Calculated properties

* Fe3AuO (#63): r2SCAN magnetisation 1.80 T, spin polarisation at Fermi level -40 %
* Cs2UBr5Cl (#107): r2SCAN+U magnetisation 0.067 T
* EuPSe3 (P21/c): r2SCAN+rVV10 magnetisation 0.63 T
* Co3Rh4O12 (Im-3): r2SCAN+U magnetisation 0.059 T, spin polarisation at Fermi level -95 %
* Hf3Zr3CoAl2 (#189): r2SCAN magnetisation 0.029 T, spin polarisation at Fermi level -12 %
* MgIn2VO6 (#1): r2SCAN+U magnetisation 0.10 T
* MnPdZn2 (#225): r2SCAN magnetisation 0.81 T, spin polarisation at Fermi level -2 %
* FePd3 (#139): r2SCAN magnetisation 0.89 T, spin polarisation at Fermi level -57 % [experiment: FePd3 (Cu3Au type, Pm-3m): saturation moment per atom = 1 μB (approximate value)]
* VP4O12 (#15): r2SCAN+U magnetisation 0.056 T
* CsLiUBr6 (#163): r2SCAN+U magnetisation 0.064 T
* Sc5Hf3 (#25): r2SCAN magnetisation 0.003 T, spin polarisation at Fermi level 0.0 %
* Co6ZnP4 (#187): r2SCAN magnetisation 0.18 T, spin polarisation at Fermi level 16 %